{"compound": "a-InGaZnO4 obtained at a quenching rate of 3 K ps⁻¹", "system": "In atom (bonded to 5 O at 2.06 to 2.31 Å) (the lower in coupling of 2 such), pristine, quenched model 5", "method": "LAK on r2SCAN geometries", "remark": "such values missed their lab check, which had only other elements; a learned potential made the glass", "quadrupole coupling C_Q of ¹¹⁵In [MHz]": 195}